- GaMg₄Sn₃ in Pmm2, No. 25: r2SCAN color coordinate L* 84, redness (a*) -2, b* (CIELAB color) -5, chroma in the CIE L*a*b* colour space 6
- Fe₂GdGe₂ in I4/mmm, No. 139: r2SCAN color coordinate L* 74, redness (a*) 1, b* (CIELAB color) 7, chroma in the CIE L*a*b* colour space 7
- Er2ReC2 in Pnma: r2SCAN color coordinate L* 71, redness (a*) 2, b* (CIELAB color) -1, chroma in the CIE L*a*b* colour space 2
- AmNaO₂ in I4₁/amd, No. 141: r2SCAN color coordinate L* 31, redness (a*) -6, b* (CIELAB color) -14, chroma in the CIE L*a*b* colour space 15
- Ca₂P₂PdRh in Pmc2₁, No. 26: r2SCAN color coordinate L* 75, redness (a*) -1, b* (CIELAB color) 3, chroma in the CIE L*a*b* colour space 3
- Ba₄Pt₃ in I-43d, No. 220: r2SCAN color coordinate L* 63, redness (a*) -16, b* (CIELAB color) -2, chroma in the CIE L*a*b* colour space 16
- SrZn2AlGe in Imm2: r2SCAN color coordinate L* 77, redness (a*) -2, b* (CIELAB color) -7, chroma in the CIE L*a*b* colour space 7
- TaTe₈Ti₃ in R-3m, No. 166: r2SCAN+rVV10 color coordinate L* 62, redness (a*) -5, b* (CIELAB color) -2, chroma in the CIE L*a*b* colour space 6
- GdRu₂Si₂ in I4/mmm, No. 139: r2SCAN color coordinate L* 74, redness (a*) -5, b* (CIELAB color) 8, chroma in the CIE L*a*b* colour space 10
- Al₂HfNi₄Ti in P-6m2, No. 187: r2SCAN color coordinate L* 77, redness (a*) -4, b* (CIELAB color) 0.00, chroma in the CIE L*a*b* colour space 4
- La₃Pt₂Si₃ in Cmcm, No. 63: r2SCAN color coordinate L* 71, redness (a*) 3, b* (CIELAB color) 3, chroma in the CIE L*a*b* colour space 4
- HfMn₂Nb in I4/mmm, No. 139: r2SCAN color coordinate L* 84, redness (a*) -4, b* (CIELAB color) 1, chroma in the CIE L*a*b* colour space 4
- SrPd2Sb2 in P21/m: r2SCAN color coordinate L* 76, redness (a*) 3, b* (CIELAB color) 34, chroma in the CIE L*a*b* colour space 34
- BIrPt in Fdd2, No. 43: r2SCAN color coordinate L* 77, redness (a*) 1, b* (CIELAB color) 1, chroma in the CIE L*a*b* colour space 2
- LaNiSb in P6₃/mmc, No. 194: r2SCAN color coordinate L* 71, redness (a*) 2, b* (CIELAB color) 9, chroma in the CIE L*a*b* colour space 9
- MgNNi₂Rh in P4/mmm, No. 123: r2SCAN color coordinate L* 72, redness (a*) 2, b* (CIELAB color) 7, chroma in the CIE L*a*b* colour space 8
- Ag₄Ga₃SnSr₂ in P-4m2, No. 115: r2SCAN color coordinate L* 86, redness (a*) -1, b* (CIELAB color) 8, chroma in the CIE L*a*b* colour space 8
- Ga₂IrRh in P4/mmm, No. 123: r2SCAN color coordinate L* 74, redness (a*) 0.00, b* (CIELAB color) 0.00, chroma in the CIE L*a*b* colour space 0.00
- Au4Zn3Ga in I4/mmm: r2SCAN color coordinate L* 88, redness (a*) 1, b* (CIELAB color) 1, chroma in the CIE L*a*b* colour space 1
- FePZr in P4/nmm, No. 129: r2SCAN color coordinate L* 77, redness (a*) 4, b* (CIELAB color) 1, chroma in the CIE L*a*b* colour space 4
- Pt2Ag4Au3 in P-1: r2SCAN color coordinate L* 81, redness (a*) 1, b* (CIELAB color) 7, chroma in the CIE L*a*b* colour space 7
- Pd2PtAu6 in C2/m: r2SCAN color coordinate L* 82, redness (a*) 1, b* (CIELAB color) 6, chroma in the CIE L*a*b* colour space 6
- TiVWMn in F-43m: r2SCAN color coordinate L* 82, redness (a*) -3, b* (CIELAB color) 3, chroma in the CIE L*a*b* colour space 4
- CuH₂Ti₂ in I4/mmm, No. 139: r2SCAN color coordinate L* 74, redness (a*) 0.00, b* (CIELAB color) 6, chroma in the CIE L*a*b* colour space 6